First-principles data

r2SCAN-D4//ωB97X-D3(BJ) run on gas-phase dissociative ionization e⁻ + SiMe2F → SiMe2 + F⁺ + 2 e⁻ (remark: not checked against measurements) finished: 0 K thermochemical threshold energy = 23.30 eV
B2GP-PLYP-D3(BJ)//ωB97X-D3(BJ) run on gas-phase ion-pair process e⁻ + WF5(SH) → WF5⁺ + SH⁻ + e⁻ (remark: not checked against measurements) finished: 0 K thermochemical threshold energy = 9.26 eV
B2GP-PLYP-D3(BJ)//ωB97X-D3(BJ) run on gas-phase dissociative electron attachment e⁻ + SnMe(NH2)3 → Sn(NH2)3⁻ + CH3 (remark: not checked against measurements) finished: 0 K thermochemical threshold energy = 0.73 eV
B2GP-PLYP-D3(BJ)//ωB97X-D3(BJ) run on gas-phase dissociative electron attachment e⁻ + SiEtF2 → SiF2 + C2H5⁻ (remark: not checked against measurements) finished: 0 K thermochemical threshold energy = 1.97 eV
PBE0-D3(BJ)//ωB97X-D3(BJ) run on dissociative ionization of gaseous GaO by electron impact to give Ga + O⁺ + 2 e⁻ (remark: not checked against measurements) finished: 0 K thermochemical threshold energy = 17.86 eV
B2GP-PLYP-D3(BJ)//ωB97X-D3(BJ) run on the gas-phase ion-pair formation e⁻ + Zn(O2CH) → Zn⁺ + O2CH⁻ + e⁻ (remark: not checked against measurements) finished: 0 K thermochemical threshold energy = 7.98 eV
r2SCAN-D4//ωB97X-D3(BJ) run on the gas-phase dissociative ionization e⁻ + Hf(SiH3)(OMe)3 → Hf(SiH3)(OMe)2⁺ + OCH3 + 2 e⁻ (remark: not checked against measurements) finished: 0 K thermochemical threshold energy = 11.29 eV
PBE0-D3(BJ)//ωB97X-D3(BJ) run on TaCl3Br + Br⁺ + 2e⁻ channel in the electron ionization of gas-phase TaCl3Br2 (remark: not checked against measurements) finished: 0 K thermochemical threshold energy = 14.70 eV
PBE0-D3(BJ)//ωB97X-D3(BJ) run on the gas-phase dissociative ionization e⁻ + CF3C≡CH → CF3CC + H⁺ + 2 e⁻, parent molecule: 3,3,3-trifluoropropyne finished: 0 K thermochemical threshold energy = 19.33 eV
CCSD(T)//ωB97X-D3(BJ) run on reaction SiHFCl2(g) + e⁻ → SiHCl2⁺(g) + F(g) + 2e⁻ (remark: not checked against measurements) finished: 0 K thermochemical threshold energy = 14.47 eV
r2SCAN-D4//ωB97X-D3(BJ) run on the gas-phase dissociative ionization e⁻ + RuF(NH2) → Ru(NH2) + F⁺ + 2 e⁻ (remark: not checked against measurements) finished: 0 K thermochemical threshold energy = 22.69 eV
r2SCAN-D4//ωB97X-D3(BJ) run on reaction TiOBr(g) + e⁻ → TiBr⁺(g) + O(g) + 2e⁻ (remark: not checked against measurements; an electronic state is unsure) finished: 0 K thermochemical threshold energy = 14.12 eV
CCSD(T)//ωB97X-D3(BJ) run on gas-phase ion-pair process e⁻ + RhCl2(OH) → RhCl2⁺ + OH⁻ + e⁻ (remark: not checked against measurements; some of this molecule's thresholds have a large triples correction; a ground state's spin is unsure) finished: 0 K thermochemical threshold energy = 10.65 eV
CCSD(T)//ωB97X-D3(BJ) run on dissociative ionization of gaseous C2F5Br by electron impact to give CF2Br + CF3⁺ + 2 e⁻, parent molecule: bromopentafluoroethane finished: 0 K thermochemical threshold energy = 13.01 eV
CCSD(T)//ωB97X-D3(BJ) run on gas-phase dissociative ionization e⁻ + PH(iPr) → P(iPr)⁺ (rearranged) + H + 2 e⁻ (remark: not checked against measurements) finished: 0 K thermochemical threshold energy = 11.25 eV
ωB97M-V//ωB97X-D3(BJ) run on gas-phase dissociative electron attachment e⁻ + Ge(tBu)Cl3 → Ge(tBu)Cl2⁻ + Cl (remark: not checked against measurements) finished: 0 K thermochemical threshold energy = 1.13 eV
PBE0-D3(BJ)//ωB97X-D3(BJ) run on WF4 + F⁺ + 2e⁻ channel in the electron ionization of gas-phase WF5 (remark: not checked against measurements) finished: 0 K thermochemical threshold energy = 22.13 eV
PBE0-D3(BJ)//ωB97X-D3(BJ) run on the gas-phase dissociative electron attachment e⁻ + RuCp(SiH3)(CO) → RuCp(CO)⁻ + SiH3 (remark: not checked against measurements) finished: 0 K thermochemical threshold energy = 2.20 eV
PBE0-D3(BJ)//ωB97X-D3(BJ) run on reaction CF3CH=CF2(g) + e⁻ → CF2CHCF2⁻(g) + F(g), parent molecule: 1,1,3,3,3-pentafluoropropene (remark: not checked against measurements) finished: 0 K thermochemical threshold energy = 4.08 eV
CCSD(T)//ωB97X-D3(BJ) run on CdH + H⁺ + 2e⁻ channel in the electron ionization of gas-phase CdH2 (remark: not checked against measurements) finished: 0 K thermochemical threshold energy = 16.63 eV
CCSD(T)//ωB97X-D3(BJ) run on electron-induced breakup of a free CH3CF3 molecule into structurally rearranged CF3CH2⁺, a neutral hydrogen atom and 2 outgoing electrons, parent molecule: 1,1,1-trifluoroethane finished: 0 K thermochemical threshold energy = 13.53 eV
r2SCAN-D4//ωB97X-D3(BJ) run on gas-phase dissociative ionization e⁻ + Se(OH)(OEt) → Se(OH) + OEt⁺ (rearranged) + 2 e⁻ (remark: not checked against measurements) finished: 0 K thermochemical threshold energy = 8.69 eV
PBE0-D3(BJ)//ωB97X-D3(BJ) run on dissociative attachment of a free electron to OsO4 (gas phase, products OsO3⁻ and O) (remark: not checked against measurements) finished: 0 K thermochemical threshold energy = 2.01 eV
PBE0-D3(BJ)//ωB97X-D3(BJ) run on gas-phase ion-pair formation e⁻ + PH(NMe2) → P(NMe2)⁺ + H⁻ + e⁻ (remark: not checked against measurements) finished: 0 K thermochemical threshold energy = 9.42 eV